Simulation summary

Crystal & Space group & Method & Lowest photon energy with direct absorption coefficient α_dir ≥ 1 μm⁻¹ [eV] & Computed E_onset − E_g [eV] & Lowest photon energy with direct absorption coefficient α_dir ≥ 10 μm⁻¹ [eV] & α at 589 nm (direct transitions only) [per μm] & Theoretical maximum power conversion efficiency of a 0.5 μm thick solar cell from direct absorption [%] \\
\hline
CrTiTaO6 & P42nm & r2SCAN+U shifted to the HSE06 gap & 3.79 & 0.22 & 4.04 & 0.00 & 0.3 \\
C4H10Cl3N2O2U & P-1 & r2SCAN+rVV10 shifted to the HSE06 gap & 3.10 & 0.01 & 3.78 & 0.00 & 2.9 \\
MgMnPa2O8 & C2 & r2SCAN shifted to the HSE06 gap & 3.18 & 0.09 & 3.62 & 0.00 & 2.9 \\
KSrAsO4 & P212121 & r2SCAN shifted to the HSE06 gap & 6.59 & 0.59 & 7.03 & 0.00 & 0.0 \\
K2TlLaF8 & P2/m & r2SCAN shifted to the HSE06 gap & 5.25 & 0.23 & 5.59 & 0.00 & 0.0 \\
MgSn(SO4)2 & C2/m & r2SCAN shifted to the HSE06 gap & 5.62 & 0.22 & 5.63 & 0.00 & 0.0 \\
RbTl(HF2)2 & I422 & r2SCAN shifted to the HSE06 gap + SOC & 6.04 & 0.30 & 6.14 & 0.00 & 0.0 \\
NaTlW2O8 & P2/c & r2SCAN shifted to the HSE06 gap & 4.04 & 0.13 & 4.16 & 0.00 & 0.0 \\
BiCd4O(BO3)3 & Cm & r2SCAN shifted to the HSE06 gap + SOC & 3.91 & 0.46 & 4.04 & 0.00 & 0.1 \\
Mg5CoO6 & C2/m & r2SCAN+U shifted to the HSE06 gap & 4.93 & 0.38 & 6.65 & 0.00 & 0.0 \\
RbK2MgBr5 & Immm & r2SCAN+rVV10 shifted to the HSE06 gap & 5.24 & 0.23 & 6.13 & 0.00 & 0.0 \\
manganese(II) hexafluoroarsenate (Mn(AsF6)2) & I-42d & r2SCAN+U shifted to the HSE06 gap & 6.49 & 0.54 & 6.97 & 0.00 & 0.0 \\